First-principles data

Crystal	Symmetry	Case	Method	Remark	WF [eV]
NbRh2Zn(100)	I4/mmm, tetragonal	d_slab = 8.1 Å	r2SCAN+D3(BJ)-ATM	-	4.50
Hf3CSb(100)	Cmcm, orthorhombic	d_slab = 7.0 Å	MS0	-	3.32
CuAu5Sn4(110)	I4, tetragonal	d_slab = 17.8 Å	r2SCAN	-	4.39
IrAuSn4	-	(101)-oriented slab, approximately 11 Å thick, {111} in cubic notation, with germanium replacing the outermost tin	rMS-RPBEl	-	4.37
Ca3La2(11-20)	R-3m, rhombohedral	d_slab = 7.5 Å	HISS	-	2.80
Zr2Co2Sn	-	(100) film, about 11 Å thick (on the ordered crystal's own axes), with Ir for the outermost Co	r2SCAN	-	3.53
BiTeS2O(101)	P4/nmm, tetragonal	d_slab = 11.3 Å	PBEsol	-	4.64
Mg3Y3AuCu2(10-10)	P-62m, hexagonal	d_slab = 19.2 Å	HSE06	-	3.08
FeGa2Al6	P-62m	(10-10) surface, 12.1 Å film	WC	-	4.27
MgZr3	Pmmn	(001) surface, 11.0 Å film	r2SCAN	-	3.55
BaHfAs2(11-20)	R-3m, rhombohedral	d_slab = 6.0 Å	r2SCAN+SOC	-	3.36
Mn2Fe(001)	C2/m, monoclinic	d_slab = 11.2 Å	r2SCAN	-	4.90
TiNb2Mo4Al(10-10)	R-3m, rhombohedral	d_slab = 5.2 Å	r2SCAN	-	3.85
Ag2Cu3(110)	P4/mmm, tetragonal	d_slab = 7.9 Å	PBEsol	-	4.52
LaAuIn	-	(001)-oriented slab, thickness: approx. 12 Å, indexing: ordered cell, substitution: Sr for outermost La	PBEsol+D4	-	2.75
CoNi2(0001)	P-3m1, trigonal	d_slab = 18.0 Å	PBEsol	-	5.03
Ni2HfGe2(100)	I4/mmm, tetragonal	d_slab = 7.6 Å	HSE06	-	4.57
AuCuIn	-	(001)-oriented slab, thickness: approx. 14 Å, indexing: ordered cell, substitution: Pd for outermost In	r2SCAN	-	5.01
Mg2NiAg	Fm-3m	(110) surface, 6.7 Å film	HLE17	-	4.34
RuCo5Al6(010)	Cmmm, orthorhombic	d_slab = 18.1 Å	BEEF-vdW	-	5.02
Ti5Mn4Co(110)	P4/mmm, tetragonal	d_slab = 8.3 Å	BLYP	doubtful	3.48
rhombohedral samarium oxyfluoride(0001)	-	d_slab = 12.8 Å	r2SCAN+SOC	-	5.03
Pt2Cu(0001)	P63/mmc, hexagonal	d_slab = 13.2 Å	r2SCAN	-	5.71
K2CuVS4	Fddd	(100) surface, 6.7 Å film	PBEsol	doubtful	3.95